Simulation summary

When La (Fm-3m) is measured, the bulk modulus is 24.8 GPa (fcc). We ran PBEsol on beta-La and found that its bulk modulus is 27 GPa.

We ran EAM (force field) on NiCoFe2 (space group Pmmm) and found that its bulk modulus is 140 GPa.

When Sb8SeSTe10 (space group P-1) is calculated with PET-OMAD-S+D3(BJ) (machine-learned potential), the bulk modulus is 49 GPa.

When GaTlSSe (space group P3m1) is calculated with PBE+D3(BJ), the bulk modulus is 29 GPa.

When CdZn3SeSTe2 (space group Cm) is calculated with Stillinger-Weber (force field), the bulk modulus is 68 GPa.

When GaB3Sb2P2 (space group Cmm2) is calculated with PBEsol, the bulk modulus is 107 GPa.

When TiZr3Ge4Si4 (space group C222) is calculated with PET-OMat-S (machine-learned potential), the bulk modulus is 116 GPa.

We ran PBEsol on Nb4CN (space group P2_1/m) and found that its bulk modulus is 243 GPa.

When Nb3TaN4 (space group P-6m2) is calculated with MACE-MPA-0 (machine-learned potential), the bulk modulus is 347 GPa.

When ScCsBr2Cl (space group P4/mmm) is calculated with PBEsol, the bulk modulus is 34 GPa.

We ran MACE-MPA-0 (machine-learned potential) on NbTaLi2O6 (space group Amm2) and found that its bulk modulus is 64 GPa.

When NaLi7B4O10 (space group P1) is calculated with MACE-MPA-0 (machine-learned potential), the bulk modulus is 50 GPa.

When BiSn3Ni3 (space group Cm) is calculated with MACE-MPA-0 (machine-learned potential), the bulk modulus is 91 GPa.

When NiPdCoFe (space group Pmmm) is calculated with EAM (force field), the bulk modulus is 155 GPa.

When PbSe (Fm-3m) is measured, the bulk modulus is 48.5 GPa. When B1 PbSe is calculated with PBE, the bulk modulus is 46 GPa.

When CuCo (space group P-6m2) is calculated with PET-OMat-S (machine-learned potential), the bulk modulus is 171 GPa.